Calculations on Li2BaSnTe4 [No. 121] with PBEsol, with the gap widened to HSE06's yield a high-frequency dielectric constant with the band gap corrected to the HSE06 value of 6.5 and a static relative permittivity ε_r with the bandgap opened to match HSE06 of 11.2.

With PBEsol, with the gap widened to HSE06's, we obtain for Zn2Al2S5 [P21] a high-frequency dielectric constant with the band gap corrected to the HSE06 value of 4.7 and a static relative permittivity ε_r with the bandgap opened to match HSE06 of 7.5.

With PBEsol, with the gap widened to HSE06's, we obtain for K2PdO2 [No. 71] a high-frequency dielectric constant with the band gap corrected to the HSE06 value of 3.6 and a static relative permittivity ε_r with the bandgap opened to match HSE06 of 8.9.

Calculations on Cu2GaBSe4 [No. 82] with PBEsol, with the gap widened to HSE06's yield a high-frequency dielectric constant with the band gap corrected to the HSE06 value of 8.2 and a static relative permittivity ε_r with the bandgap opened to match HSE06 of 10.1.